First-principles data

## Ge(100)-2×1 with the dangling bond of every dimer atom saturated by one F, etch step F2(g) → F (on a further Ge and a further Ge) + F (on the site's neighbour Ge), with the surface's Ge-Ge parted (the first reaction of F2 near the Ge-Ge dimer bond of (*Ge)2(*GeF)GeF), in-plane cell area of 1.28 nm²
rev-vdW-DF2//r²SCAN+rVV10 results
remark: not checked against measurements
adsorption energy E_ads before reaction (negative = exothermic): -0.18 eV
energy of the product state with respect to the non-interacting reactants: -5.40 eV